1. In_Si near the a-SiO$_2$/a-InGaZnO$_4$ interface, 1.4 Å into the amorphous SiO2 from interface 1, at a site bonded to 4 O: TASK (remark: one site in one model; one charge is only metastable; the same calculation in HSE06 missed its lab check) thermodynamic transition level ε(+1/0) relative to the valence band maximum of amorphous InGaZnO$_4$ -0.06 eV, thermodynamic transition level ε(0/-1) relative to the valence band maximum of amorphous InGaZnO$_4$ -0.26 eV
2. Sn_Ga + H near the interface of amorphous Al$_2$O$_3$ on amorphous InGaZnO$_4$, 2.5 Å into the amorphous InGaZnO4 from interface 2: HSE06 (remark: one site in one model; one charge is only metastable; includes a wider rearrangement of the stack; this method missed its lab check) thermodynamic transition level ε(+2/+1) relative to the valence band maximum of amorphous InGaZnO$_4$ 3.87 eV
3. Zn_Hf near the a-HfO$_2$/a-InGaZnO$_4$ interface, 0.5 Å into the amorphous HfO2 from interface 2, at a site bonded to 8 O: HSE06 (remark: one site in one model; includes a wider rearrangement of the stack; involves a charge at which the stack's own anions bond to each other; not converged with the cell's size; this method missed its lab check) thermodynamic transition level ε(+2/0) relative to the valence band maximum of amorphous InGaZnO$_4$ 1.42 eV, trap level (+2/0) below E$_C$ of a-InGaZnO$_4$ 1.21 eV, thermodynamic transition level ε(+2/0) relative to the valence band maximum of amorphous HfO$_2$ 0.90 eV, trap level (+2/0) below E$_C$ of a-HfO$_2$ 4.65 eV